Compound  Symmetry  Case  Theory  Remark  Diffusion activation energy at constant vacancy concentration [eV]
RhAl (rhodium aluminide)  Pm3̄m  La diffusion via vacancies, on Al's site, paired with a vacancy of Al  optB86b-vdW on r²SCAN geometries  the same calculation in r2SCAN missed its lab check; an upper bound  1.52
VN (vanadium nitride)  P6̄m2  Li diffusion via vacancies, on V's site, paired with a vacancy of V  PBEsol on r²SCAN geometries  the same calculation in r2SCAN missed its lab check; a structure wasn't relaxed in its final electronic state  1.75